Computed values

1. Ni3O5B (Pbam, #55): r2SCAN+U mean Bader basin volume (Ni) 8.2 Å³, mean Bader basin volume (B) 1.5 Å³, mean Bader basin volume (O) 11.2 Å³
2. NdBr2F (R3m): r2SCAN+rVV10 mean Bader basin volume (Nd) 17.4 Å³, mean Bader basin volume (Br) 36.5 Å³, mean Bader basin volume (F) 11.6 Å³
3. Tl2TcSc6 (P-62m, #189): r2SCAN mean Bader basin volume (Sc) 13.8 Å³, mean Bader basin volume (Tc) 40.2 Å³, mean Bader basin volume (Tl) 40.3 Å³
4. SnN2I2 (C2/m, #12): r2SCAN+rVV10 mean Bader basin volume (Sn) 25.0 Å³, mean Bader basin volume (N) 19.5 Å³, mean Bader basin volume (I) 49.1 Å³
5. CdK2CsBr5 (I4/mcm, #140): r2SCAN+rVV10 mean Bader basin volume (Cs) 38.1 Å³, mean Bader basin volume (K) 21.6 Å³, mean Bader basin volume (Cd) 20.6 Å³, mean Bader basin volume (Br) 41.0 Å³
6. Ti4C2BiAs (P-6m2, #187): r2SCAN mean Bader basin volume (Ti) 9.6 Å³, mean Bader basin volume (C) 14.4 Å³, mean Bader basin volume (Bi) 27.9 Å³, mean Bader basin volume (As) 21.5 Å³
7. CuPd6Sr2Si (C2/m, #12): r2SCAN mean Bader basin volume (Sr) 18.9 Å³, mean Bader basin volume (Pd) 22.3 Å³, mean Bader basin volume (Cu) 15.9 Å³, mean Bader basin volume (Si) 12.1 Å³
8. AmNaFr2I6 (Fm-3m, #225): r2SCAN+rVV10 mean Bader basin volume (Fr) 49.3 Å³, mean Bader basin volume (Na) 9.3 Å³, mean Bader basin volume (Am) 21.7 Å³, mean Bader basin volume (I) 54.4 Å³